First-principles data

neutral La atom interacting with a neutral Pb atom in vacuum, lowest potential curve found, separated-atom asymptote set to zero; scalar-relativistic ωB97M-V (remark: not checked against measurements); interaction potential at an internuclear distance of 0.9 Å 602.4 eV; interaction potential at an internuclear distance of 1 Å 383.5 eV; interaction potential at an internuclear distance of 1.1 Å 249.3 eV
neutral Os atom interacting with a neutral Ir atom in vacuum, lowest potential curve found, separated-atom asymptote set to zero; scalar-relativistic MP2 (remark: not checked against measurements; lacks spin-orbit coupling, which matters here); interaction potential at an internuclear distance of 1.1 Å 181.4 eV; interaction potential at an internuclear distance of 1.2 Å 108.7 eV; interaction potential at an internuclear distance of 1.3 Å 63.61 eV; interaction potential at an internuclear distance of 1.4 Å 35.71 eV; interaction potential at an internuclear distance of 1.5 Å 18.48 eV
neutral Re atom interacting with a neutral Ir atom in vacuum, lowest potential curve found, separated-atom asymptote set to zero; scalar-relativistic MP2 (remark: not checked against measurements; lacks spin-orbit coupling, which matters here; far from CCSD(T), as second order isn't enough); interaction potential at an internuclear distance of 1.6 Å 8.541 eV; interaction potential at an internuclear distance of 1.8 Å -1.483 eV
neutral Re atom interacting with a neutral Tl atom in vacuum, lowest potential curve found, separated-atom asymptote set to zero; scalar-relativistic ωB97M-V (remark: not checked against measurements); interaction potential at an internuclear distance of 1 Å 345.9 eV; interaction potential at an internuclear distance of 1.1 Å 220.5 eV
neutral La atom interacting with a neutral Re atom in vacuum, lowest potential curve found, separated-atom asymptote set to zero; scalar-relativistic Hartree-Fock (remark: not checked against measurements); interaction potential at an internuclear distance of 0.9 Å 518.1 eV; interaction potential at an internuclear distance of 1 Å 325.7 eV